Calculated properties

We ran HISS on the (100) surface plane of K₂CuNbSe₄ (Fddd, no. 70) (7.1-Å-thick slab) (remark: doubtful: it includes the strain energy of another functional's geometry) and found that its surface energy is 0.89 J/m2. We ran HLE17 on the (0001) surface plane of corundum-type indium oxide (R3̄c, no. 167) (9.7-Å-thick slab) and found that its EA is 5.52 eV. Measurements on In2O3 (Ia-3) find an electron affinity of 4.45 eV. When Ba₂RuAlO₆ (R3̄m, no. 166) is calculated with HSE12s (remark: not the ground state), the calculated largest energy gap near the Fermi level is 2.391 eV, the calculated E_gap (HOMO-LUMO) is 2.391 eV and the maximum local spin moment is 1.899 Bohr magnetons. We ran PBEsol0 on YCuSTe (R3̄m, no. 166) and found that its calculated largest energy gap near the Fermi level is 2.669 eV and its calculated E_gap (HOMO-LUMO) is 2.669 eV. When the (110) surface plane of Zr₃RuO (Cmcm, no. 63) (9.4-Å-thick slab) is calculated with PBEsol, the surface energy is 2.05 J/m2. When substitutional Bi on the Nb site (Bi_Nb) (4-fold site) in Nb₅Si₃ (pentaniobium trisilicide) (Fmmm, no. 69) (1/20 substitution) is calculated with WC, the N(E) within ~0.4 eV of EF is 0.509 states/eV per atom. When a neutral vacant Rh site (Va_Rh) in Zr₂RhPt₃Si₄ (P4̄m2, no. 115) (40-atom simulation cell) is calculated with r²SCAN, the average nearest-neighbor outward relaxation at the defect site is -0.057 Å and the largest displacement of a host atom is 0.126 Å. We ran HSE06 on Ru₂Co₃Al₅ (P4/mmm, no. 123) (remark: doubtful: it includes the strain energy of another functional's geometry) and found that its formation energy per atom is -0.60 eV atom⁻¹. When Mg₂GeSe₄ (I4̄2m, no. 121) is calculated with PET-OMat-S (machine-learned potential), the bulk elastic modulus is 26 GPa. We ran r²SCAN on Mg5Ag4Zn (P4/mmm) (remark: doubtful) and found that its N(E) within ~0.4 eV of EF is 0.256 states/eV per atom. When InCuSnS₃ (Ama2, no. 40) is calculated with r²SCAN, the optical absorption threshold at 10 per micron is 1.670 eV, the R(589 nm) is 36.85 %, the index of refraction n for 589 nm light is 3.575, the extinction coefficient at 589 nm is 1.310, the index of refraction n for 193 nm light is 1.881 and the extinction coefficient at 193 nm is 2.188. When the (10-10) surface of Pb4Cd2Se5Te (P-3m1) (11.0 Å film) is calculated with optB88-vdW, the surface energy is 0.52 J/m2. When Pt₅Al (P6̄2m, no. 189) is calculated with PET-OMat-S (machine-learned potential), the C44 is 10.62 GPa, the Poisson's ratio (Voigt–Reuss–Hill average) is 0.458, the polycrystalline longitudinal elastic wave velocity vl is 3.701 km/s, the aggregate shear-wave velocity VS is 1.026 km/s and the Debye temperature derived from elastic moduli is 140.1 K. We ran vdW-DF3-opt2 on the (101̄0) surface plane of Y₃IrAg₂ (P3̄m1, no. 164) (17.1-Å-thick slab) and found that its calculated electronic band gap is 0.00 eV. When the (112̄0) surface plane of ordered Mg₀.₅Zn₀.₅S₀.₅Se₀.₅ (R3m, no. 160) (4.0-Å-thick slab) is calculated with HSE06@PBE, the calculated minimum direct band gap is 3.997 eV. We ran MS-PBEl on the (001) surface plane of Pb₄CdS₅ (I4/m, no. 87) (8.8-Å-thick slab) (remark: doubtful: it includes the strain energy of another functional's geometry) and found that its surface energy is 0.18 J/m2.